First-principles data

a-In–Ga–Zn–O with cation ratio In:Ga:Zn = 5:1:3, O atom (neighbours Zn at 1.95 Å (which has 4 O), Ga at 2.06 Å (5 O), In at 2.10 Å (5 O), In at 2.34 Å (6 O)), defect-free, quenched sample 4, 1 eV broadening, energy scale calibrated to ZnO's measured peak | LAK with a full core hole on r2SCAN geometries (remark: such values missed their lab check; a learned potential made the glass) | X-ray absorption onset E_onset at the O K edge (0.25 Mb criterion): 531.76 eV | center of gravity of the O K-edge absorption from 528 to 548 eV: 538.43 eV | O K-edge XANES peak energy (peak 1 of 3): 534.2 eV | energy of the 2nd of 3 maxima in the oxygen K-edge X-ray absorption spectrum: 538.4 eV | photon energy at the 3rd of 3 O K-edge absorption maxima: 544.3 eV
a-In–Ga–Zn–O with cation ratio In:Ga:Zn = 2:1:1, O atom (neighbours Ga at 1.83 Å (which has 4 O), Zn at 1.94 Å (4 O), In at 2.10 Å (5 O); 3.05 Å from the defect) at an O vacancy (charge +2; the missing O was bonded to 1 In, 2 Ga and 1 Zn; nearest metals Ga at 2.1 Å, Ga at 2.2 Å, In at 2.7 Å, Ga at 3.0 Å and Zn at 3.1 Å), 1 eV broadening, energy scale calibrated to ZnO's measured peak | r2SCAN with half a core hole (remark: such values missed their lab check; a learned potential made the glass; includes a lasting rearrangement of the glass) | X-ray absorption onset E_onset at the O K edge (0.25 Mb criterion): 531.73 eV | center of gravity of the O K-edge absorption from 528 to 548 eV: 538.79 eV | O K-edge XANES peak energy (peak 1 of 4): 534.0 eV | energy of the 2nd of 4 maxima in the oxygen K-edge X-ray absorption spectrum: 535.8 eV | photon energy at the 3rd of 4 O K-edge absorption maxima: 538.8 eV | position of the 4th of 4 absorption peaks at the O K edge: 545.5 eV
a-In–Ga–Zn–O with cation ratio In:Ga:Zn = 10:1:1, O atom (neighbours Zn at 2.04 Å (which has 5 O), In at 2.08 Å (5 O), In at 2.09 Å (6 O)), defect-free, quenched sample 3, rearranged to a lower form, 1 eV broadening, energy scale calibrated to ZnO's measured peak | r2SCAN with a full core hole (remark: such values missed their lab check; a learned potential made the glass) | X-ray absorption onset E_onset at the O K edge (0.25 Mb criterion): 530.92 eV | center of gravity of the O K-edge absorption from 528 to 548 eV: 538.24 eV | O K-edge XANES peak energy (peak 1 of 3): 532.4 eV | energy of the 2nd of 3 maxima in the oxygen K-edge X-ray absorption spectrum: 536.2 eV | photon energy at the 3rd of 3 O K-edge absorption maxima: 538.2 eV
a-In–Ga–Zn–O with cation ratio In:Ga:Zn = 4:1:1, O atom (neighbours In at 2.12 Å (which has 5 O), In at 2.15 Å (5 O), In at 2.17 Å (5 O), In at 2.20 Å (5 O)), defect-free, quenched sample 1, 1 eV broadening, energy scale calibrated to ZnO's measured peak | LAK with a full core hole on r2SCAN geometries (remark: such values missed their lab check; a learned potential made the glass) | X-ray absorption onset E_onset at the O K edge (0.25 Mb criterion): 531.74 eV | center of gravity of the O K-edge absorption from 528 to 548 eV: 538.52 eV | O K-edge XANES peak energy (peak 1 of 3): 533.5 eV | energy of the 2nd of 3 maxima in the oxygen K-edge X-ray absorption spectrum: 539.9 eV | photon energy at the 3rd of 3 O K-edge absorption maxima: 547.0 eV
amorphous InGaZnO4 of low density (5.24 g/cm³), O atom (neighbours Zn at 2.01 Å (which has 4 O), Zn at 2.01 Å (4 O), In at 2.15 Å (6 O), In at 2.24 Å (6 O); 2.38 Å from the defect) at an O vacancy (charge +2; the missing O was bonded to 2 In and 1 Zn; nearest metals In at 2.0 Å, In at 2.1 Å, Zn at 2.3 Å, Ga at 3.1 Å and Zn at 3.2 Å), 1 eV broadening, energy scale calibrated to ZnO's measured peak | r2SCAN with half a core hole (remark: such values missed their lab check; a learned potential made the glass; includes a lasting rearrangement of the glass) | X-ray absorption onset E_onset at the O K edge (0.25 Mb criterion): 531.68 eV | center of gravity of the O K-edge absorption from 528 to 548 eV: 538.39 eV | O K-edge XANES peak energy (peak 1 of 3): 533.9 eV | energy of the 2nd of 3 maxima in the oxygen K-edge X-ray absorption spectrum: 537.6 eV | photon energy at the 3rd of 3 O K-edge absorption maxima: 540.2 eV
amorphous form of Ga2O3, O atom (neighbours Ga at 1.91 Å (which has 5 O), Ga at 1.94 Å (5 O), Ga at 1.96 Å (5 O)), defect-free, quenched sample 4, 1 eV broadening, energy scale calibrated to ZnO's measured peak | r2SCAN with a full core hole (remark: such values missed their lab check; a learned potential made the glass) | X-ray absorption onset E_onset at the O K edge (0.25 Mb criterion): 532.38 eV | center of gravity of the O K-edge absorption from 528 to 548 eV: 539.00 eV | O K-edge XANES peak energy (peak 1 of 3): 534.2 eV | energy of the 2nd of 3 maxima in the oxygen K-edge X-ray absorption spectrum: 539.6 eV | photon energy at the 3rd of 3 O K-edge absorption maxima: 542.6 eV
a-In–Ga–Zn–O with cation ratio In:Ga:Zn = 1:3:2, O atom (of a hydroxyl; neighbours Ga at 1.89 Å (which has 4 O), Zn at 2.10 Å (4 O); H at 0.970 Å; 0.97 Å from the defect) at interstitial H (charge +1; as a hydroxyl; nearest metals Ga at 2.3 Å, Zn at 2.4 Å, Ga at 3.3 Å, Zn at 3.3 Å and Zn at 3.4 Å), 1 eV broadening, energy scale calibrated to ZnO's measured peak | r2SCAN with half a core hole (remark: such values missed their lab check; a learned potential made the glass) | X-ray absorption onset E_onset at the O K edge (0.25 Mb criterion): 534.23 eV | center of gravity of the O K-edge absorption from 528 to 548 eV: 540.03 eV | O K-edge XANES peak energy (peak 1 of 2): 537.1 eV | energy of the 2nd of 2 maxima in the oxygen K-edge X-ray absorption spectrum: 542.1 eV
amorphous In-Ga-Zn oxide (In:Ga:Zn = 2:1:2), O atom (neighbours Ga at 1.82 Å (which has 5 O), Zn at 1.87 Å (4 O), Zn at 1.95 Å (5 O)), defect-free, quenched sample 2, 1 eV broadening, energy scale calibrated to ZnO's measured peak | r2SCAN with half a core hole (remark: such values missed their lab check; a learned potential made the glass) | X-ray absorption onset E_onset at the O K edge (0.25 Mb criterion): 531.99 eV | center of gravity of the O K-edge absorption from 528 to 548 eV: 539.05 eV | O K-edge XANES peak energy (peak 1 of 4): 534.6 eV | energy of the 2nd of 4 maxima in the oxygen K-edge X-ray absorption spectrum: 537.0 eV | photon energy at the 3rd of 4 O K-edge absorption maxima: 540.9 eV | position of the 4th of 4 absorption peaks at the O K edge: 544.4 eV
amorphous In-Ga-Zn oxide (In:Ga:Zn = 3:1:2), O atom (neighbours In at 2.08 Å (which has 6 O), In at 2.10 Å (5 O), In at 2.10 Å (5 O)), defect-free, quenched sample 4, 1 eV broadening, energy scale calibrated to ZnO's measured peak | r2SCAN with a full core hole (remark: such values missed their lab check; a learned potential made the glass) | X-ray absorption onset E_onset at the O K edge (0.25 Mb criterion): 530.94 eV | center of gravity of the O K-edge absorption from 528 to 548 eV: 538.31 eV | O K-edge XANES peak energy (peak 1 of 3): 532.4 eV | energy of the 2nd of 3 maxima in the oxygen K-edge X-ray absorption spectrum: 535.4 eV | photon energy at the 3rd of 3 O K-edge absorption maxima: 539.4 eV
a-In–Ga–Zn–O with cation ratio In:Ga:Zn = 3:1:1, O atom (neighbours In at 2.03 Å (which has 6 O), In at 2.06 Å (6 O), In at 2.09 Å (6 O)), defect-free, quenched sample 2, 1 eV broadening, energy scale calibrated to ZnO's measured peak | r2SCAN with a full core hole (remark: such values missed their lab check; a learned potential made the glass) | X-ray absorption onset E_onset at the O K edge (0.25 Mb criterion): 531.58 eV | center of gravity of the O K-edge absorption from 528 to 548 eV: 538.36 eV | O K-edge XANES peak energy (peak 1 of 2): 533.5 eV | energy of the 2nd of 2 maxima in the oxygen K-edge X-ray absorption spectrum: 538.2 eV
indium gallium oxide (amorphous, 3 In per 1 Ga), O atom (of a hydroxyl; neighbours Ga at 2.12 Å (which has 5 O), In at 2.23 Å (5 O), In at 2.25 Å (5 O); H at 0.989 Å; 0.99 Å from the defect) at interstitial H (charge +1; as a hydroxyl; nearest metals In at 2.4 Å, Ga at 2.6 Å, In at 2.7 Å, In at 2.9 Å and Ga at 3.2 Å), 1 eV broadening, energy scale calibrated to ZnO's measured peak | r2SCAN with half a core hole (remark: such values missed their lab check; a learned potential made the glass) | X-ray absorption onset E_onset at the O K edge (0.25 Mb criterion): 533.49 eV | center of gravity of the O K-edge absorption from 528 to 548 eV: 539.72 eV | O K-edge XANES peak energy (peak 1 of 2): 534.9 eV | energy of the 2nd of 2 maxima in the oxygen K-edge X-ray absorption spectrum: 539.9 eV
a-In–Ga–Zn–O with cation ratio In:Ga:Zn = 1:3:6, O atom (of a hydroxyl; neighbours Zn at 1.97 Å (which has 4 O), In at 2.15 Å (5 O); H at 0.970 Å; 0.97 Å from the defect) at interstitial H (charge +1; as a hydroxyl; nearest metals Zn at 2.5 Å, In at 2.5 Å, Zn at 2.8 Å, In at 2.8 Å and Zn at 2.8 Å), 1 eV broadening, energy scale calibrated to ZnO's measured peak | r2SCAN with half a core hole (remark: such values missed their lab check; a learned potential made the glass) | X-ray absorption onset E_onset at the O K edge (0.25 Mb criterion): 533.50 eV | center of gravity of the O K-edge absorption from 528 to 548 eV: 539.87 eV | O K-edge XANES peak energy (peak 1 of 2): 534.8 eV | energy of the 2nd of 2 maxima in the oxygen K-edge X-ray absorption spectrum: 538.7 eV
indium gallium oxide (amorphous, 1 In per 1 Ga), O atom (neighbours Ga at 1.81 Å (which has 4 O), In at 2.06 Å (6 O), In at 2.30 Å (6 O); 2.9 Å from the defect) at an O vacancy (charge 0; the missing O was bonded to 1 In and 2 Ga; nearest metals Ga at 1.6 Å, In at 2.2 Å, Ga at 3.1 Å, Ga at 3.7 Å and In at 3.8 Å), 1 eV broadening, energy scale calibrated to ZnO's measured peak | LAK with a full core hole on r2SCAN geometries (remark: such values missed their lab check; a learned potential made the glass) | X-ray absorption onset E_onset at the O K edge (0.25 Mb criterion): 531.55 eV | center of gravity of the O K-edge absorption from 528 to 548 eV: 537.98 eV | O K-edge XANES peak energy (peak 1 of 3): 534.1 eV | energy of the 2nd of 3 maxima in the oxygen K-edge X-ray absorption spectrum: 536.9 eV | photon energy at the 3rd of 3 O K-edge absorption maxima: 545.3 eV
a-In–Ga–Zn–O with cation ratio In:Ga:Zn = 5:1:6, O atom (neighbours Zn at 1.95 Å (which has 4 O), Zn at 1.98 Å (4 O), Zn at 1.99 Å (3 O), Zn at 2.00 Å (4 O); 2.34 Å from the defect) at an O vacancy (charge 0; the missing O was bonded to 1 In and 3 Zn; nearest metals In at 1.5 Å, Zn at 1.8 Å, Zn at 1.9 Å, Zn at 2.6 Å and Zn at 3.0 Å), 1 eV broadening, energy scale calibrated to ZnO's measured peak | r2SCAN with half a core hole (remark: such values missed their lab check; a learned potential made the glass) | X-ray absorption onset E_onset at the O K edge (0.25 Mb criterion): 531.57 eV | center of gravity of the O K-edge absorption from 528 to 548 eV: 538.64 eV | O K-edge XANES peak energy (peak 1 of 2): 535.9 eV | energy of the 2nd of 2 maxima in the oxygen K-edge X-ray absorption spectrum: 540.4 eV
a-In–Ga–Zn–O with cation ratio In:Ga:Zn = 1:1:4, O atom (neighbours Zn at 1.84 Å (which has 4 O), Zn at 1.97 Å (4 O), In at 2.05 Å (5 O)), defect-free, quenched sample 3, 1 eV broadening, energy scale calibrated to ZnO's measured peak | r2SCAN with half a core hole (remark: such values missed their lab check; a learned potential made the glass) | X-ray absorption onset E_onset at the O K edge (0.25 Mb criterion): 531.08 eV | center of gravity of the O K-edge absorption from 528 to 548 eV: 538.77 eV | O K-edge XANES peak energy (peak 1 of 3): 536.3 eV | energy of the 2nd of 3 maxima in the oxygen K-edge X-ray absorption spectrum: 539.2 eV | photon energy at the 3rd of 3 O K-edge absorption maxima: 544.6 eV